{"compound": "monoclinic S", "space_group": "C2/m, No. 12", "method": "r2SCAN+rVV10", "electronic DOS in a window of about ±0.2 eV centered on the Fermi energy [states/eV per atom]": 0.354, "average Fermi velocity [10⁵ m/s]": 4.990}
{"compound": "V3PdCu3Mg", "space_group": "P4mm", "method": "LDA", "electronic DOS in a window of about ±0.2 eV centered on the Fermi energy [states/eV per atom]": 0.585}
{"compound": "Cd2SnS2Se", "space_group": "P3m1", "method": "MS2", "electronic DOS in a window of about ±0.2 eV centered on the Fermi energy [states/eV per atom]": 0.109}
{"compound": "cubic LaAgO3", "space_group": "Pm-3m, No. 221", "system": "P = 5 GPa", "method": "rSCAN", "electronic DOS in a window of about ±0.2 eV centered on the Fermi energy [states/eV per atom]": 0.164}